{"formula": "Ti2Al2Hf2C5", "sg": "R-3m", "case": "B substituting for C (5-fold site), 1 in 15", "xc": "DFT (PBEsol)", "N(E) within ~0.4 eV of EF [states/eV per atom]": 0.192}
{"formula": "Ni₄TiZrHfAsP₃", "sg": "Pm", "xc": "r2SCAN meta-GGA", "enthalpy of mixing ΔH_mix from the Pm end members HfZrTiNi₄As₄ and HfZrTiNi₄P₄ [meV atom⁻¹]": -10.81}
{"formula": "RbCuZnS2", "sg": "Cmme", "xc": "r2SCAN meta-GGA", "average electron effective mass [m₀]": 0.41}
{"formula": "AgCuNi₂Ti₈", "sg": "I4/mmm", "xc": "HSE06 hybrid DFT", "V/N [Å3/atom]": 15.3}
{"formula": "In₂Ba₃Ge₄", "sg": "C2/m", "case": "As replacing Ge (next to 3 In), on 1 of 12 sublattice sites", "xc": "DFT (PBEsol)", "N(E) within ~0.4 eV of EF [states/eV per atom]": 0.301}
{"formula": "Sn3SiS6", "sg": "R3", "xc": "r2SCAN+rVV10", "remark": "doubtful: it relaxed to a cell whose proportions differ from the given one's by over 8%", "V/N [Å3/atom]": 24.0}
{"formula": "ilmenite TiNiO₃", "case": "Cl replacing O, on 1 of 24 sublattice sites", "xc": "HSE06 hybrid DFT", "remark": "not the ground state; doubtful", "calculated largest gap near EF [eV]": 2.820, "calculated energy separation between the highest filled and lowest empty states [eV]": 0.836, "cell spin magnetic moment [μ_B]": 15, "maximum local spin moment [μ_B]": 1.722}
{"formula": "Co₂LaSiP", "sg": "I4mm", "case": "Se replacing P, on 1 of 5 sublattice sites", "xc": "optB88-vdW", "N(E) within ~0.4 eV of EF [states/eV per atom]": 0.697, "spin polarization P close to the Fermi level [%]": 10.80, "cell spin magnetic moment [μ_B]": 6.014, "maximum local spin moment [μ_B]": 0.644}
{"formula": "Mn6FeGaN2", "sg": "Fm-3m", "xc": "DFT (PBEsol)", "N(E) within ~0.4 eV of EF [states/eV per atom]": 0.940, "spin polarization P close to the Fermi level [%]": -6.46, "maximum local spin moment [μ_B]": 2.586}
{"formula": "(112̄0) Zn₂BeSeTe₂ surface", "sg": "P3m1", "case": "8.2 Å slab", "xc": "r2SCAN meta-GGA", "E_surf [J/m2]": 0.32}
{"formula": "Ru₆Y₄SiGe₉", "sg": "P1̄", "case": "closely spaced impurity pair", "xc": "AM05", "remark": "doubtful: it includes the strain energy of another functional's geometry", "pairwise interaction energy ΔE_int (positive = repulsive) [eV]": -0.011}
{"formula": "(101̄0) Cu₂Au₇ surface", "sg": "P6̄2m", "case": "13.3 Å slab", "xc": "BEEF-vdW", "work function [eV]": 5.26}
{"formula": "(112̄0) Fe surface", "sg": "P6/mmm", "case": "7.6 Å slab", "xc": "DFT (PBEsol)", "remark": "doubtful", "average nearest-neighbor distance ⟨dNN⟩ [Å]": 2.279, "slab thickness between the outermost nuclei [Å]": 5.904, "shortest interatomic distance [Å]": 2.204}
{"formula": "Ga₂PtIrLa", "sg": "Cmme", "xc": "optB88-vdW", "N(E) within ~0.4 eV of EF [states/eV per atom]": 0.507}
{"formula": "RbSbO2", "sg": "C2/c", "case": "neutral Sb vacancy, 32-atom cell", "xc": "BEEF-vdW", "cell spin magnetic moment [μ_B]": 1.001, "maximum local spin moment [μ_B]": 0.187}
{"formula": "(112̄0) Zn₂CuIrBa₄ surface", "sg": "P6̄m2", "case": "6.6 Å slab", "xc": "r2SCAN meta-GGA", "E_surf [J/m2]": 0.54}
{"formula": "TiFeCoSn", "sg": "F-43m", "xc": "DFT (PBEsol)", "magnetic moment [μB per atom]": 0.25}
{"formula": "Ta4AlC3", "sg": "P63/mmc", "case": "Pb substituting for Al, 12.5% Pb", "xc": "DFT (PBEsol)", "N(E) within ~0.4 eV of EF [states/eV per atom]": 0.318}
{"formula": "(010) Sc₆GeS₅ surface", "sg": "C2/m", "case": "16.5 Å slab", "xc": "HSE06 hybrid DFT", "work function [eV]": 2.84}
{"formula": "(101̄0) InAu₂La₃Mg₃ surface", "sg": "P6̄2m", "case": "6.5 Å slab", "xc": "MS-B86bl", "N(E) within ~0.2 eV of EF [states/eV per atom]": 1.072}
{"formula": "Ti3CuAl2", "sg": "P2/m", "xc": "DFT (PBEsol)", "N(E) within ~0.4 eV of EF [states/eV per atom]": 0.966, "Voigt–Reuss–Hill shear modulus [GPa]": 56.35, "Hill Young's modulus EH [GPa]": 147.1, "νH": 0.306, "longitudinal wave velocity of the polycrystalline aggregate [km/s]": 6.474, "polycrystalline shear wave velocity [km/s]": 3.426}
{"formula": "Y3AlO6", "sg": "R-3", "xc": "HSE06 hybrid DFT", "calculated largest gap near EF [eV]": 6.366, "calculated energy separation between the highest filled and lowest empty states [eV]": 6.366}
{"formula": "Nb₃TaSe₃S₃", "sg": "Pm", "xc": "PET-OMat-S (machine-learned potential)", "K0 [GPa]": 76}
{"formula": "FeKSSe", "sg": "P2", "case": "neutral K monovacancy (site 1 of 2), 48-atom host supercell", "xc": "r2SCAN meta-GGA", "average outward relaxation of the first-neighbor shell around the defect [Å]": 0.059, "largest atomic shift in the host crystal [Å]": 0.231}
{"formula": "ZnAg₂Mg₅", "sg": "Pbam", "case": "neutral Zn monovacancy, 32-atom host supercell", "xc": "DFT-LDA", "N(E) within ~0.4 eV of EF [states/eV per atom]": 0.295}
{"formula": "Sn3Si8C3", "sg": "Cm", "xc": "DFT-LDA", "N(E) within ~0.4 eV of EF [states/eV per atom]": 0.204}
{"formula": "AgBS2", "sg": "P21", "case": "(100) surface, 13.0 Å film", "xc": "DFT (PBEsol)", "E_surf [J/m2]": 0.14}
{"formula": "Zr2Pd9Zn", "sg": "P4/mmm", "case": "Sc substituting for Zr, 1 in 4", "xc": "DFT (PBEsol)", "ΔE_sub [eV]": 0.10}
{"formula": "YB6", "sg": "Pm-3m", "case": "(110) surface, 5.8 Å film", "xc": "DFT-LDA", "remark": "doubtful: it includes the strain energy of another functional's geometry", "E_surf [J/m2]": 3.16}
{"formula": "Sn₄InCu₂Au", "sg": "P3̄m1", "xc": "HSE03", "N(E) within ~0.2 eV of EF [states/eV per atom]": 0.387}
{"formula": "Zr5TaZn4", "sg": "P4/mmm", "case": "neutral Zn vacancy (next to 1 Ta, 5 Zn and 8 Zr), 40-atom cell, from the pure elements", "xc": "r2SCAN+D3(BJ)-ATM", "remark": "doubtful: it includes the strain energy of another functional's geometry", "formation energy E_f [eV]": 1.88}
{"formula": "Mo₈P₅", "sg": "Pm", "xc": "DFT (PBEsol)", "N(E) within ~0.4 eV of EF [states/eV per atom]": 0.555}